With r2SCAN-L, we obtain for neutral Sc on the Sn site (Sc<sub>Sn</sub>) (site 1 of 3) in Sn<sub>2</sub>Ru<sub>3</sub>Sc (#164) (36-atom simulation cell, with respect to the elemental phases) (remark: doubtful: it includes the strain energy of another functional's geometry) a formation energy E<sub>f</sub> of -0.03 eV.

Calculations on a neutral Cs-site vacancy (V<sub>Cs</sub>) in BiCs<sub>2</sub>Cl<sub>5</sub> (#107) (32-atom simulation cell, with respect to the elemental phases) with DFT-r2SCAN yield a formation energy E<sub>f</sub> of 5.53 eV.

Calculations on a neutral N-site vacancy (V<sub>N</sub>) in SrBa<sub>4</sub>B<sub>3</sub>N<sub>6</sub> (#229) (28-atom simulation cell, with respect to the elemental phases) with DFT-r2SCAN yield a formation energy E<sub>f</sub> of 4.04 eV.

With vdW-DF-C09, we obtain for a neutral H interstitial (H<sub>i</sub>) in Pt<sub>4</sub>SSe<sub>7</sub> (#156) (36-atom simulation cell, with respect to the elemental phases) (remark: doubtful: it includes the strain energy of another functional's geometry) a formation energy E<sub>f</sub> of 0.58 eV.

Calculations on a neutral I-site vacancy (V<sub>I</sub>) (next to 3 K, 2 Na and 1 Tl) in TlNaK<sub>2</sub>I<sub>4</sub> (#10) (32-atom simulation cell, with respect to the elemental phases) with r2SCAN+D3(BJ)-ATM (remark: doubtful: it includes the strain energy of another functional's geometry) yield a formation energy E<sub>f</sub> of 3.90 eV.

Calculations on a neutral Au-site vacancy (V<sub>Au</sub>) (5-fold site) in Sn<sub>4</sub>Au<sub>3</sub>Ba<sub>2</sub>Ge (#115) (30-atom simulation cell, with respect to the elemental phases) with TM (remark: doubtful: it includes the strain energy of another functional's geometry) yield a formation energy E<sub>f</sub> of 1.32 eV.

With vdW-DF-C09, we obtain for a neutral Ir-site vacancy (V<sub>Ir</sub>) (site 1 of 3) in PtIr<sub>3</sub>Ge<sub>4</sub> (#6) (32-atom simulation cell, with respect to the elemental phases) (remark: doubtful: it includes the strain energy of another functional's geometry) a formation energy E<sub>f</sub> of 0.70 eV.

With DFT-r2SCAN, we obtain for a neutral O vacancy (site 7 of 8) in CaLa3Fe4O12 (Pm) (40-atom cell, from the pure elements) a formation energy E<sub>f</sub> of 3.54 eV.

Calculations on neutral Ni on the Mo site (Ni<sub>Mo</sub>) (6-fold site) in NiMo<sub>9</sub>Si<sub>6</sub> (#5) (32-atom simulation cell, with respect to the elemental phases) with DFT-r2SCAN yield a formation energy E<sub>f</sub> of -0.81 eV.

With DFT-PBEsol, we obtain for a neutral In vacancy (site 2 of 2) in Sc4In2AlN7 (Cm) (42-atom cell, from the pure elements) (remark: doubtful) a formation energy E<sub>f</sub> of 4.71 eV.

With DFT-PBEsol, we obtain for a neutral Co-site vacancy (V<sub>Co</sub>) (site 1 of 3) in Co<sub>3</sub>Y (#12) (36-site supercell, μ_Y at the Y-rich limit) a formation energy E<sub>f</sub> of 1.59 eV.

With DFT-PBEsol, we obtain for a neutral Ta-site vacancy (V<sub>Ta</sub>) in Ta<sub>2</sub>WTi<sub>2</sub>C<sub>5</sub> (#166) (40-atom simulation cell, with respect to the elemental phases) a formation energy E<sub>f</sub> of 5.55 eV.

Calculations on a neutral Ga-site vacancy (V<sub>Ga</sub>) (site 1 of 5) in AlGa<sub>5</sub>As<sub>2</sub>Sb<sub>4</sub> (#6) (24-atom simulation cell, with respect to the elemental phases) with DFT-PBEsol (remark: doubtful) yield a formation energy E<sub>f</sub> of 1.93 eV.

With BLYP, we obtain for a neutral Nb vacancy in TiNb2Ge6 (C222) (36-atom cell, from the pure elements) (remark: doubtful: it includes the strain energy of another functional's geometry) a formation energy E<sub>f</sub> of 1.83 eV.

Calculations on a neutral N-site vacancy (V<sub>N</sub>) (6-fold site) in MnCa<sub>3</sub>N<sub>3</sub> (#63) (56-atom simulation cell, with respect to the elemental phases) with r2SCAN+rVV10 (remark: doubtful) yield a formation energy E<sub>f</sub> of 3.55 eV.

With DFT-PBEsol, we obtain for a neutral S-site vacancy (V<sub>S</sub>) in AuLaSrSTe<sub>2</sub> (#63) (36-atom simulation cell, with respect to the elemental phases) a formation energy E<sub>f</sub> of 2.61 eV.